DFT results

With HSE06//r2SCAN+rVV10, we obtain for the reaction Cl(g) → Cl(surface) on clean p(2×2)-reconstructed Si(100) surface with asymmetric (buckled) dimers after uptake of 13.5 Cl atoms/nm² (lateral cell area of 1.18 nm²) (remark: r2SCAN+rVV10 missed its lab check on metals; a rebuilt layer, which a real surface needn't reach) a mean reaction energy (from zero up to this coverage) of -3.31 eV.

With RPBE//r2SCAN+rVV10, we obtain for the reaction 1/2 Br2(g) → Br(surface) on initially bare Al(111), after adsorbing 3.6 Br per nm² (0.83 nm² cell) (remark: r2SCAN+rVV10 missed its lab check) a mean reaction energy (from zero up to this coverage) of -1.42 eV and a mean reaction energy (from 1.2 per nm² up to this coverage) of -1.37 eV.